Within r2SCAN+rVV10 with HSE06 band edges, a Mo(110)/TiO2-terminated cubic perovskite-structured BaTiO3(001) stack is found to have an electron barrier of 0.0745 eV.